First-principles data

Crystal	Space group	System	Method	Result
intermetallic NaAg2In5	Immm, orthorhombic	-	Meep, on r2SCAN	wire-grid PER at 365 nm 23.3 dB; WGP transmittance at 365 nm 73 %
strontium zirconium oxide Sr2Zr7O16	R-3, rhombohedral	-	DFT-HSE06	calculated direct band gap 5.89 eV; density 5.62 g/cm3; E_compound − E_competing phases -8 meV atom⁻¹
molybdenum nitride Mo4N3	Imm2, orthorhombic	(011)-oriented surface	DFT-r2SCAN	surface energy σ 2.29 J m-2
strontium rhenium nitride SrReN3	P21/c, monoclinic	-	r2SCAN+rVV10	E_f -0.69 eV atom⁻¹